compound & case & theory & remark & result \\
\hline
monoclinic HfO2 & substitutional C on the O site complexed with substitutional Sn on the Hf site (C_O–Sn_Hf), oxygen site having 4 hafnium neighbours, mean distance 2.20 Å, excess of spin-up over spin-down worth 1 μB at charge -1 and 0 μB at charge -2 & DD-r2SCAN & one charge is never the lowest (negative U); the host also self-traps holes; such barriers missed their lab check, and real ones can be far lower & Marcus capture barrier (hole capture at charge -2) 1.61 eV \\
amorphous gallium zinc oxide with an atomic Ga:Zn ratio of 1:1 & Zn atom (neighbours O at 1.94, 1.96, 1.96 and 1.96 Å; nearest metal Ga at 3.11 Å; 3.59 Å from the defect) at an O vacancy (charge +2; the missing O was bonded to 2 Ga and 1 Zn; nearest metals Ga at 2.0 Å, Ga at 2.1 Å, Zn at 2.1 Å, Ga at 2.2 Å and Ga at 3.2 Å) & LAK on r2SCAN geometries & such values missed their lab check; a learned potential made the glass; includes a lasting rearrangement of the glass & quadrupole coupling C_Q of ⁶⁷Zn -9.5 MHz; field-gradient asymmetry η 0.54 \\
amorphous HfO2 on amorphous InGaZnO4 & Ga atom (bonded to 4 O at 1.79 to 1.92 Å; 2.7 Å from the defect's centre; 6.8 Å into the amorphous InGaZnO4 from the interface) at an O vacancy (charge +2; 6.3 Å into the amorphous InGaZnO4 from the interface) in a stack & HSE06 ΔSCF & atoms' shifts narrowly missed their lab check; one small model of the interface; includes a wider rearrangement of the stack; atoms move off their sites & core-level Ga 2p binding-energy shift (relative to the same atom without the defect) 0.35 eV \\
solid Ga2(C11H23NO3)2(Me)2 (C11H23NO3 has SMILES COCCN(CC(C)(C)[O-])CC(C)(C)[O-]) & hypothetical molecular crystal isostructural with the Al analogue, space group P-1, 1 f.u. per primitive cell & rev-vdW-DF2 & - & mean Ga-O bond length 1.960 Å; mean Ga-C bond length 1.974 Å; mean Ga-N bond length 2.347 Å; shortest intermolecular H-H contact 2.21 Å; shortest intermolecular C-H contact 2.85 Å; shortest intermolecular C-C contact 3.44 Å \\